First-principles data

Crystal	Space group	System	Theory	Result
Sc4Ge2N	I4/mmm	S substituting for N, 1 in 5	DFT (r2SCAN)	a 4.311 Å; c 14.25 Å; ⟨d<sub>NN</sub>⟩ (dopant site, 6-fold coordination) 2.367 Å; atomic volume change ΔΩ/Ω<sub>0</sub> 3.532 %
Sn2Ge3Si3	Amm2	-	DFT (r2SCAN)	a 4.112 Å; b lattice parameter 8.196 Å; c 11.66 Å
Cd<sub>2</sub>SSe	P-1	point defect Br<sub>S</sub> (site 1 of 2), substituted fraction x = 1/9	DFT (PBEsol)	a 3.913 Å; b lattice parameter 7.838 Å; c 8.771 Å; ⟨d<sub>NN</sub>⟩ (dopant site, 6-fold coordination) 2.916 Å; atomic volume change ΔΩ/Ω<sub>0</sub> 1.289 %
double perovskite TbNaCs<sub>2</sub>Cl<sub>6</sub>	-	point defect Se<sub>Cl</sub>, substituted fraction x = 1/18	DFT (PBEsol)	a 10.70 Å; ⟨d<sub>NN</sub>⟩ (dopant site, 2-fold coordination) 2.711 Å; atomic volume change ΔΩ/Ω<sub>0</sub> 0.460 %